With band alignment (HSE06, as a correction to r2SCAN+rVV10), we obtain for Cs3KTe2O6 (01-11) (P321) (against: Si) (remark: about 0.6 eV more on a face of like energy) a HSE06 valence band offset E_v(Si) − E_v(material) for the most stable surface of -0.57 eV and a min(CBO, VBO) vs. Si (HSE06) of -0.57 eV.